{"formula": "bare RuAl(110)", "case": "surface Ru atom (bonded to 6 Al and 4 Ru, and to C and O of the adsorbate; 0.1 Å above the adsorbate-free surface's top heavy atom) beside intact adsorbed HCOOH, coverage 1.00 per nm²", "xc": "r2SCAN+rVV10", "remark": "at best metastable, as a reacted form is lower", "shortest bond length Ru-Al [Å]": 2.54, "longest bond length Ru-Al [Å]": 2.74, "shortest bond length Ru-Ru [Å]": 2.90, "longest bond length Ru-Ru [Å]": 3.04, "bond length Ru-C (to the adsorbate) [Å]": 2.05, "bond length Ru-O (to the adsorbate) [Å]": 2.23}